Calculated properties

Formula, Symmetry, Functional, Formation enthalpy [eV per atom]
Hf2BBi, No. 194, r²SCAN+rVV10, -0.59
AgCd2InSe4, No. 121, DFT (r2SCAN), -0.65